Within LAK on r2SCAN geometries, an O atom (bonded to 2 In and 2 Zn; 2.71 Å from the defect) at interstitial H (charge -1; as H on metal; nearest metals In at 2.0 Å, In at 2.1 Å, Zn at 2.4 Å, Zn at 2.6 Å and Zn at 2.7 Å) in amorphous In-Zn-O with In:Zn = 1:3 (remark: such values missed their lab check; a learned potential made the glass; usually not the lowest form at this charge) is found to have a quadrupole coupling C_Q of ¹⁷O of -1.26 MHz.
Within r²SCAN, an O atom (bonded to 3 Ga; 3.75 Å from the defect) at an O vacancy holding one H (charge +1; as H on metal; the missing O was bonded to 2 Ga and 1 Zn; nearest metals Ga at 1.9 Å, Ga at 2.0 Å, Ga at 3.2 Å, Ga at 3.3 Å and Zn at 3.5 Å) in amorphous Ga-Zn-O with Ga:Zn = 5:1 (remark: such values missed their lab check; a learned potential made the glass) is found to have a quadrupole coupling C_Q of ¹⁷O of 6.70 MHz and a field-gradient asymmetry η of 0.53.
Within r2SCAN with semicore states, an O atom (bonded to 2 In and 2 Zn at 1.98 to 2.16 Å) in amorphous In-Ga-Zn oxide (In:Ga:Zn = 4:2:3) (defect-free, quenched sample 2) (remark: such values missed their lab check; a learned potential made the glass) is found to have a quadrupole coupling C_Q of ¹⁷O of 2.59 MHz.
Within HSE06 on r2SCAN geometries, an O atom (bonded to 2 In and 1 Ga at 1.83 to 2.18 Å) in reduced-density amorphous InGaZnO4 (ρ = 5.53 g cm⁻³) (defect-free, melt-quenched sample 7) (remark: such values missed their lab check; a learned potential made the glass) is found to have a quadrupole coupling C_Q of ¹⁷O of 4.65 MHz.